amorphous InGaZnO$_4$ generated with a cooling rate of 3 K/ps, Ga atom (bonded to 5 O; 2.14 Å from the defect) at an O vacancy (charge +2; the missing O was bonded to 3 Ga; nearest metals Ga at 1.7 Å, Ga at 2.1 Å, Ga at 2.7 Å, Ga at 2.7 Å and In at 3.3 Å) | r2SCAN (remark: such values missed their lab check; a learned potential made the glass; includes a lasting rearrangement of the glass) | ⁷¹Ga quadrupolar coupling constant C_Q -22.5 MHz | EFG tensor asymmetry 0.71